Crystal, Case, Functional, Remark, ⁶⁷Zn NMR quadrupolar coupling parameter C_Q [MHz], Electric field gradient asymmetry parameter
melt-quenched amorphous InGaZnO4 (quench rate 3 K/ps), "Zn atom (neighbours O at 1.93, 1.94 and 1.97 Å; H at 1.69 Å; nearest metal Zn at 2.79 Å; 1.69 Å from the defect) at an O vacancy holding one H (charge +1; as H on metal; the missing O was bonded to 1 In, 1 Ga and 1 Zn; nearest metals In at 1.7 Å, Ga at 2.1 Å, Zn at 2.2 Å, Zn at 2.8 Å and Ga at 3.0 Å)", r2SCAN, "such values missed their lab check; a learned potential made the glass; the sign means little, as η is near 1", -9.8, 0.95